According to PBEsol, Li2SrTaNbO7 (Cmmm) has a total-energy difference E − E(ordered I4mm) of 0.283 meV/atom.

According to HSE06, α-LiAlO2 (R-3m) has a calculated min. direct gap of 8.430 eV.